Crystal  Case  Theory  Remark  Result
excess Fe atom in non-crystalline Si3N4  charge +3, Fermi level at mid-gap, mean over cells' lowest sites  r2SCAN  not checked against measurements; a learned potential made the glass; charge or spin leaves the guest in some cells; the guest binds to a flaw of the glass in some cells  formation energy in the Fe-rich limit (bulk Fe reference) 4.16 eV; solution energy with a gas-phase Fe atom as reference -0.47 eV
α-cristobalite SiO2(101) surface with a single-silanol density of 4.9 nm⁻²  reaction O-Mn(iPr-amd)* + H2S → O-Mn(SH)* + HiPr-amd (co-reactant's ligand exchange; following O-H* + Mn(iPr-amd)2 → O-Mn(iPr-amd)* + HiPr-amd; the grafted Mn is bonded to one O and one OH of the surface; iPr-amd = N,N'-diisopropylacetamidinato), 1.63 nm² cell  r²SCAN+rVV10  this method missed its lab check on barriers; a barrierless path may exist; a lower path may exist  surface reaction barrier from the adsorbed reactant, E_act 0.18 eV; apparent activation energy (TS relative to the separated reactants) -0.28 eV; reverse reaction barrier relative to the adsorbed product state 1.22 eV; overall energy barrier including desorption (largest rise from any state to a later one) 1.89 eV
wurtzite aluminum nitride  Ca_Al-V_N, net spin 0 μB at charge 0 and 1 μB at charge -1  HSE06 + one-dimensional multiphonon theory  from an extrapolated curve; such values missed their lab check badly, and real capture can be far faster  electron capture cross section by direct multiphonon emission at 300 K for the defect in charge state 0 4.3e-16 cm²; electron capture cross section by direct multiphonon emission at 150 K for the defect in charge state 0 5.9e-16 cm²; electron capture cross section by direct multiphonon emission at 450 K for the defect in charge state 0 3.5e-16 cm²; direct multiphonon rate coefficient for electron capture at T = 300 K into the defect with initial charge q = 0 9.1e-09 cm³/s; local Arrhenius activation energy of the electron-capture cross-section σ_n at about 300 K, trap charge 0 before capture -0.01 eV
HF/H3O⁺-mediated aqueous Si-O bond scission in Si(CH2CH2CF3)(CH3)2-OSiH3, modelling a silylated oxide or a low-k film  3 further explicit waters, etchant at 1 mol/L, its parts already together, direct path with no adduct  LC-ωPBE-D3(BJ)/SMD//B3LYP-D4  this method missed its lab check; the change with temperature is unreliable  base-10 logarithm of the per-bond Eyring rate in s⁻¹ at 80 °C and a pre-associated etchant concentration of 1 mol L⁻¹ -1.4
pristine SrO-terminated (001) facet of SrTiO3 in its tetragonal phase  etch step CF4(g) → CF3 (on 1 O and 1 Sr) + F (on 4 Sr and 1 Ti), with the surface's Ti-O, Sr-O and Sr-O parted (CF4 breaking its C-F bond), 1.21 nm² cell  HSE06-D3(BJ)//r²SCAN+rVV10  not checked against measurements  adsorption energy E_ads prior to reaction, with negative values for exothermic adsorption -0.27 eV; ΔE from the separated reactants to the product -3.24 eV
amorphous In-Ga-Zn-O (In:Ga:Zn = 2:3:1)  Ga atom (neighbours O at 1.83, 1.91, 1.92 and 1.99 Å; H at 1.76 Å; nearest metal Ga at 2.93 Å; 1.76 Å from the defect) at an O vacancy holding one H (charge -1; as H on metal; the missing O was bonded to 1 In, 2 Ga and 1 Zn; nearest metals Zn at 1.6 Å, Ga at 2.0 Å, Ga at 2.1 Å, In at 2.5 Å and Ga at 2.9 Å)  LAK on r²SCAN geometries  such values missed their lab check; a learned potential made the glass; it may ionize in a larger cell; metals trap two of the electrons, and in HSE06 such forms are almost never as stable as charge +1  ⁷¹Ga quadrupolar coupling constant C_Q -17.4 MHz; asymmetry parameter of the nuclear quadrupole interaction 0.72
bixbyite indium(III) oxide  Mo_In center, charge +2, spin 1/2, on the In site with 6 O at a mean 2.19 Å, about C2 symmetry, nucleus: Mo with 6 O at 1.87 to 2.19 Å, part of the defect and with the most spin  DD-PBE0 on HSE06 geometries  not checked against measurements  C_Q(⁹⁵Mo) -3.35 MHz
CH3CH2I(ads) → CH2CH2I(ads) + H(ads) on Mo(110) at a Br precoverage of 5.3 nm⁻²  1.12 nm² cell  r²SCAN+rVV10//rev-vdW-DF2  the same calculation in rev-vdW-DF2 missed its lab check on clean surfaces' barriers; the layer rearranges into a higher form than its reference, and a lower one may exist; the saddle is mainly another motion than the bond's breaking; further bonds break past the saddle  transition-state energy relative to the adsorbed reactant 0.46 eV